DFT results

1. Ba3MgTa2O9 [P-3m1]: DFT-r2SCAN STH binding energy 0.50 eV, self-trapped hole level depth 1.68 eV, O-site self-trapped hole (STH) level above the valence band edge 1.68 eV
2. ZnBeS2 [R3m, rhombohedral]: DFT-r2SCAN (remark: no self-trapped carrier was found) STH binding energy 0.00 eV
3. BaMg(SeO3)2 [P21/c, monoclinic]: r2SCAN+rVV10 STH binding energy 0.621 eV, self-trapped hole level depth 1.65 eV
4. ordered Ge0.5Si0.5O2 [P3121, trigonal]: DFT-r2SCAN STH binding energy 0.797 eV, self-trapped hole level depth 2.13 eV
5. SrCeO3 [R-3, rhombohedral]: DFT-r2SCAN STH binding energy 0.30 eV, self-trapped hole level depth 0.80 eV
6. ordered Mg0.5Zn0.5O [Pna21, orthorhombic]: DFT-r2SCAN STH binding energy 0.22 eV, self-trapped hole level depth 0.79 eV
7. Al2GeTe [I-42d, tetragonal]: DFT-r2SCAN (remark: no self-trapped carrier was found) STH binding energy 0.00 eV
8. CuHg2GaS4 [I-4]: DFT-r2SCAN (remark: no self-trapped carrier was found) STH binding energy 0.00 eV
9. Ba2MgO3 [Immm]: DFT-r2SCAN STH binding energy 0.61 eV, self-trapped hole level depth 1.65 eV
10. AcN [P63mc, hexagonal]: DFT-r2SCAN (remark: no self-trapped carrier was found) STH binding energy 0.00 eV
11. CuAl5Se8 [F-43m, cubic]: DFT-r2SCAN (remark: no self-trapped carrier was found) STH binding energy 0.00 eV
12. ordered Ge0.5Si0.5S2 [I222, orthorhombic]: r2SCAN+rVV10 (remark: no self-trapped carrier was found) STH binding energy 0.00 eV
13. AgAlTeS [Cc, monoclinic]: r2SCAN+rVV10 (remark: no self-trapped carrier was found) STH binding energy 0.00 eV
14. CsK(ClO4)2 [P21/m]: DFT-r2SCAN STH binding energy 1.252 eV, self-trapped hole level depth 2.91 eV
15. AlSiS [R-3m, rhombohedral]: r2SCAN+rVV10 (remark: no self-trapped carrier was found) STH binding energy 0.00 eV
16. 2H-AuAlO2 [P63/mmc, hexagonal]: DFT-r2SCAN (remark: no self-trapped carrier was found) STH binding energy 0.00 eV
17. ordered Mg0.25Zn0.75S [P-43m, cubic]: r2SCAN+rVV10 (remark: no self-trapped carrier was found) STH binding energy 0.00 eV
18. C-type Y2O3: DFT-r2SCAN STH binding energy 0.511 eV, self-trapped hole level depth 1.53 eV
19. Cu2AlBS4 [I-4, tetragonal]: DFT-r2SCAN (remark: no self-trapped carrier was found) STH binding energy 0.00 eV
20. Ca5Ta4O15 [P-3c1, trigonal]: DFT-r2SCAN STH binding energy 0.90 eV, self-trapped hole level depth 2.37 eV
21. ZrGeTe4 [Cmc21, orthorhombic]: r2SCAN+rVV10 (remark: no self-trapped carrier was found) STH binding energy 0.00 eV
22. Zn2InPN4 [Pc, monoclinic]: DFT-r2SCAN (remark: no self-trapped carrier was found) STH binding energy 0.00 eV
23. ordered Mg0.5Cd0.5Se [P-4m2, tetragonal]: r2SCAN+rVV10 (remark: no self-trapped carrier was found) STH binding energy 0.00 eV
24. ilmenite-type ZnSnO3: DFT-r2SCAN STH binding energy 0.31 eV, self-trapped hole level depth 1.19 eV, O-site self-trapped hole (STH) level above the valence band edge 1.19 eV